r²SCAN run on AlCu3Se4 (I-42m) finished: unscreened plasma energy of free electrons = 3.34 eV, lowest plasmon = 1.91 eV, width of clear window above plasmon = 0.33 eV, sunlight absorbed by an opaque piece = 52 %, daylight through a 10 nm film = 89 %, width of hyperbolic range = 0.00 eV
r2SCAN+rVV10 run on In4GeSe4 (Pa-3) finished: mean Bader basin volume (In) = 21.9 Å³, mean Bader basin volume (Ge) = 28.0 Å³, mean Bader basin volume (Se) = 33.1 Å³
r2SCAN+rVV10 run on PuZnKTe3 (Cmcm) finished: formation energy = -1.1 eV/atom
r²SCAN run on SnPd2SrSb (P4/nmm) finished: interband ε2 (3 eV) = 4.5, interband ε2 (5 eV) = 6.5
r²SCAN run on Sn2NbSc3C2 (P3m1) finished: nearest neighbours (Nb–C) = 2.23 Å, nearest neighbours (Sc–C) = 2.26 Å, nearest neighbours (Nb–Sn) = 2.99 Å, nearest neighbours (Sc–Sn) = 3.12 Å
HSE06 run on K3ScPu2S6 (C2/m) finished: calculated least direct gap = 2.52 eV
r²SCAN run on Sn2InPd2RhY3 (Amm2) finished: electrons per atom (filled shells, Sn 5p) = 2.9, band centre from the Fermi level (filled shells, Sn 5p) = -2.77 eV
r2SCAN+rVV10 run on Sr3Mg2Bi4 (C2/m) finished: colour CIELAB (L*) = 68, colour CIELAB (a*) = 1, colour CIELAB (b*) = -7, colour CIELAB (C*) = 7